Task: estimate the RPBE//r²SCAN+rVV10 result for the etch step *OH + *OH → *O + H2O(g) (H2O forming from OH and a neighbouring OH; once the site has reacted with 2 HCl) on clean surface of amorphous HfO2 (1.19 nm² surface cell) (remark: not checked against measurements; one patch of a glass that a learned potential made; the initial surface may have a lower form).
Answer: kinetic barrier 1.22 eV and reverse barrier from the adsorbed products 0.38 eV

Q: What does RPBE//r²SCAN+rVV10 give for the etch step (*O)3SiF + HF(g) → (*O)2SiF2 + *OH (HF breaking the Si-O back bond) on amorphous SiO2 surface with 1.4 free OH/nm² (Si site with initial bond lengths Si-F 1.58 Å and Si-O 1.63, 1.63, 1.65 Å, breaking the 1.65 Å bond, 1.45 nm² cell) (remark: r2SCAN+rVV10 missed its lab check on barriers; one patch of a glass that a learned potential made; one site of one small amorphous model; other bonds change too; the surface is metastable, as it has a lower form)?
A: The energy barrier from the adsorbed reactants to the transition state is 1.48 eV, the transition-state energy relative to the separated reactants is 1.17 eV and the ΔE‡_rev is 2.71 eV.

Task: estimate the rev-vdW-DF2//r²SCAN+rVV10 result for the etch step H2O2(g) → H2O (near the surface, with no covalent bond to it) + O (on the site's own Si and its neighbour Si), with the surface's Si-Si (the named bond) parted (the first reaction of H2O2 near the Si-Si dimer bond of (*Ge)(*Si)(*SiH)SiH; Ge in place of one of the site's Si neighbours) on Si(100)-(2×1), with one H on each dimer atom (1.18 nm² cell) (remark: r2SCAN+rVV10 missed its lab check on barriers; another bond may react more easily).
Answer: intrinsic activation energy (relative to the adsorbed reactant) 0.57 eV, transition-state energy relative to the separated reactants 0.36 eV, backward reaction barrier 5.47 eV and overall energy barrier (largest energy rise from any state to any later state) 0.57 eV

Task: estimate the r²SCAN+rVV10 result for the reaction Si(OH)(OtBu)3 → C12H27O4Si* + H* (by C-H scission; Si(OH)(OtBu)3 = tris(tert-butoxy)(hydroxy)silane) on clean W(110) (1.13 nm² supercell) (remark: this method missed its lab check on barriers; crowded by its periodic images; the adsorbed molecule has a nearly broken bond).
Answer: Ea from the adsorbed state 0.49 eV

Task: estimate the optB88-vdW//r²SCAN+rVV10 result for the reaction [C6H3N3]H* + RuO4 → [C6H3N3]ORuO2(OH)* at a full inhibitor layer of benzotriazole (bound by benzotriazole → C6H4N3* + ½ H2; 4.7 per nm²) on clean Cu(111) (1.48 nm² supercell) (remark: not checked against measurements; from a constrained structure, not a true saddle; the adsorbed precursor is ionized, so this holds only at about one per cell).
Answer: Ea from the adsorbed state 0.88 eV

Q: What does rev-vdW-DF2//r²SCAN+rVV10 give for the reaction O-H* + MoO2Cl2 → O-MoOCl2(OH)* on amorphous WO3 with 4.1 OH/nm² (model of the native oxide on W) (1.46 nm² supercell) (remark: r2SCAN+rVV10 missed its lab check on barriers; one patch of a glass that a learned potential made)?
A: The Ea from the adsorbed state is 0.21 eV and the transition-state energy relative to the separated reactants is -0.33 eV.

Q: What does RPBE//r²SCAN+rVV10 give for the reaction O-SiMe3* + TiCl4 → O-TiCl3* + SiMe3Cl (inhibitor's displacement; following O-H* + SiMe3(NMe2) → O-SiMe3* + HNMe2; the grafted Si is bonded to one O of the surface) on hydroxylated α-Al2O3(0001), with 15.3 bridging OH per nm² (1.37 nm² cell) (remark: not checked against measurements; other bonds change too)?
A: The activation barrier from the adsorbed state is 0.36 eV, the transition-state energy relative to the separated reactants is 0.65 eV, the reverse barrier from the adsorbed products is 1.09 eV and the effective energy barrier including the desorption step (largest climb from any state to any later state) is 0.65 eV.

Q: What does r²SCAN+rVV10 give for the reaction SiCl2(g) + H* → SiHCl2* (insertion in a surface bond) at a surface Si atom on H-passivated Si(001)-(2×1) with one C atom immediately below the reaction site (2.36 nm² surface cell) (remark: not checked against measurements)?
A: The activation barrier from the adsorbed state is 0.40 eV, the transition-state energy relative to the separated reactants is -0.16 eV, the backward reaction barrier is 1.77 eV and the overall activation energy, largest rise from any state to a later one is 0.40 eV.